Formula; Symmetry; Case; Functional; Remark; Result; experimental value
Cu2NiSiO4; P2/m; -; r2SCAN+SOC; -; magnetic moment 0.2 μB per atom; -
chlorogermane; Cmc21; P = 4.5 GPa; HISS; -; calculated smallest direct gap 6.671 eV; -
ScHfZr3; Cm; -; r²SCAN; -; lowest optical phonon at the zone centre (negative if imaginary) 83.29 cm⁻¹; -
MgB2S4; I4/m; -; GGA-PBEsol; -; "elastic constant C33 175.8 GPa; elastic constant C44 15.34 GPa; Poisson's ratio (Hill average) 0.229; longitudinal speed of sound in a polycrystal 5.557 km/s; transverse speed of sound in a polycrystal 3.296 km/s; elastic Debye temperature 424.3 K"; -
cubic yttrium oxyfluoride; F-43m; -; PET-OMat-S (machine-learned potential); -; "lowest optical phonon at the zone centre (negative if imaginary) 245.9 cm⁻¹; mean lattice thermal conductivity at 300 K 9.126 W/(m K); mean lattice thermal conductivity at 300 K with a single isotope of each element 9.127 W/(m K)"; -
MgPtIn; F-43m; -; MS2; -; volume 21 Å³ per atom; -
Cu5Mg; R32; -; GGA-PBEsol; -; volume 12 Å³ per atom; -
gamma-indium monoselenide; R3m; -1.2% equibiaxial strain in (0001); rev-vdW-DF2; -; "energy relative to the unstrained cell 2.166 meV/atom; mean in-plane stress, positive in tension -0.912 GPa"; -
TaW2Ti; Imm2; at the lattice parameters of TaW2Mo; HSEsol; -; "density of states within about 0.2 eV of the Fermi level 0.678 states/eV per atom; mean Fermi velocity 5.222 10⁵ m/s"; -
full-Heusler NbFe2Al; Fm-3m; +2% equibiaxial strain in (110); GGA-PBEsol; -; lowest optical phonon at the zone centre (negative if imaginary) 218.6 cm⁻¹; -
TiZrB4; P6/mmm; -; PET-OMAD-S (machine-learned potential); -; bulk modulus 224 GPa; -
Li3LaSb2; P-3m1; -; LAK; -; volume 24 Å³ per atom; -
Pb4SnTe5; R-3m; -; r2SCAN+rVV10; -; calculated band gap 0.8 eV; Pb0.8Sn0.2Te (alloy, Fm-3m): band gap = 0.21 eV (300 K, p-type, near-surface region, from extrapolation of capacitance curve, electrolyte capacitance-voltage)
Co4CuAgAl2; Cmmm; -; PBEsol+DMFT; -; "largest lasting moment of a d shell in the paramagnet 0.906 μB; largest instantaneous moment of a d shell 1.575 μB; mass enhancement of the quasiparticles 2.875"; -
Ti2Co3Al; P4/mmm; -; BLYP; doubtful: it includes the strain energy of another functional's geometry; formation energy -0.5 eV per atom; -
BaCdSn; P63/mmc; -; r2SCAN+SOC; -; volume 34 Å³ per atom; -
CaRu2P2; I4/mmm; at the lattice parameters of CaCo2P2; r2SCAN+rVV10; -; density of states within about 0.2 eV of the Fermi level 0.329 states/eV per atom; -
Heusler HfPd2Sn; Fm-3m; -; r2SCAN-L; -; "density of states within about 0.2 eV of the Fermi level 0.397 states/eV per atom; mean Fermi velocity 5.285 10⁵ m/s"; -
In3Al2GaSb6; P31m; -; r²SCAN; -; lowest optical phonon at the zone centre (negative if imaginary) 38.45 cm⁻¹; -
diiron carbide; I4/mcm; -; GGA-PBEsol; without LO-TO splitting; highest zone-center phonon 473 cm⁻¹; -
Sc2NbVO7; Cm; -; PET-OMat-S (machine-learned potential); -; "shear modulus (Hill average) 41.03 GPa; Young's modulus (Hill average) 110.2 GPa; highest zone-centre vibration of the computed cell 934.1 cm⁻¹; Poisson's ratio (Hill average) 0.343; longitudinal speed of sound in a polycrystal 6.823 km/s; transverse speed of sound in a polycrystal 3.332 km/s"; -
SnCuGe; F-43m; -; GGA-PBEsol; -; volume 19 Å³ per atom; -
ZrMoSn2S8; C2/m; -; GGA-PBEsol; -; elastic Debye temperature 268.4 K; -
Pd2MgCu3; P4/mmm; -; HSE; -; calculated band gap 0.0 eV; -